Computed values

Q: What does rVV10 give for BeInAlTeSe3 in P1 (remark: doubtful: it includes the strain energy of another functional's geometry)?
A: The excess enthalpy over a mechanical mixture of I-4 BeInAlSe4 and I-4 BeInAlTe4 is 10.87 meV/atom.